DFT results

According to GGA-PBEsol, Li2TiO3 (Imm2) (remark: doubtful) has an electron effective mass of 1.00 m₀.
According to r²SCAN, Sr2AgAuO4 (C2/m) has an electron effective mass of 0.37 m₀.
According to vdW-DF2, Sc3YAl2N6 (P-3m1) has an electron effective mass of 0.38 m₀.
At the GGA-PBEsol level, CdZn3Se3Te (Pmm2) shows an electron effective mass of 0.07 m₀.
According to mBJ, AlGa5N6 (R3) has an electron effective mass of 0.26 m₀.
According to r²SCAN, Zn4HgS5 (R3m) has an electron effective mass of 0.18 m₀.
According to LDA, Rb3AsSe4 (I-43m) has an electron effective mass of 0.56 m₀.
According to AM05, Mg3BN3 (P4/mmm) (remark: doubtful: the gap is so narrow that the bands may be inverted) has an electron effective mass of 0.24 m₀.
At the GGA-PBEsol level, Cu2ZrSeS2 (Cm) shows an electron effective mass of 0.84 m₀.
According to r²SCAN, KAuP2 (Cm) has an electron effective mass of 0.31 m₀.
At the SCAN+rVV10 level, AlNbO4 (Cmmm) shows an electron effective mass of 0.91 m₀.
At the r²SCAN+SOC level, Ag2HgSiSTe3 (Cm) shows an electron effective mass of 0.14 m₀.
At the SCAN+rVV10 level, Rb2ScCl5 (P4/mmm) (remark: doubtful) shows an electron effective mass of 2.53 m₀.
At the HSEsol level, MgCdZnO3 (R3m) shows an electron effective mass of 0.28 m₀.
At the HSE06+D3(BJ) level, AlAsSe3 (C2/m) shows an electron effective mass of 0.27 m₀.
At the LDA level, YHBrI (P6_3mc) shows an electron effective mass of 0.80 m₀.
According to HSE06, In2GaAs2P (Cm) has an electron effective mass of 0.05 m₀.
According to BLYP, CsNaCdSe2 (I-4m2) has an electron effective mass of 0.20 m₀.
At the r²SCAN level, MgPb2SnTeS3 (Pm) (remark: doubtful) shows an electron effective mass of 0.23 m₀.
At the GGA-PBEsol level, KClF2 (R-3m) shows an electron effective mass of 1.28 m₀.
At the GGA-PBEsol level, Mg2Zn3S2Te3 (R3m) shows an electron effective mass of 0.15 m₀.
At the MS0 level, Tl2CdPbBr6 (R3) shows an electron effective mass of 0.40 m₀.
At the r²SCAN+D3(BJ) level, Lu2BrClI4 (Pm) shows an electron effective mass of 0.84 m₀.
At the r²SCAN level, K2AcScSe4 (P2/m) (remark: doubtful) shows an electron effective mass of 0.78 m₀.
According to HISS, BaSrTa4O12 (P2/m) has an electron effective mass of 1.48 m₀.
At the r²SCAN level, Ba2PbV6O18 (C222) shows an electron effective mass of 2.97 m₀.
According to SG4, PdPbF6 (R-3) has an electron effective mass of 1.37 m₀.
At the TASK level, InAl3SbAs3 (Pm) shows an electron effective mass of 0.16 m₀.
At the GGA-PBEsol level, NaC2Se2 (C2/m) (remark: doubtful) shows an electron effective mass of 1.58 m₀.
According to r²SCAN, KAg2SbSe3S (Cm) (remark: doubtful: it relaxed to a cell whose proportions differ from the given one's by over 8%) has an electron effective mass of 0.20 m₀.
At the GGA-PBEsol level, ZrPbO4 (Cmmm) shows an electron effective mass of 0.26 m₀.
According to r²SCAN, Cs2SeF2Cl4 (I4/mmm) has an electron effective mass of 0.90 m₀.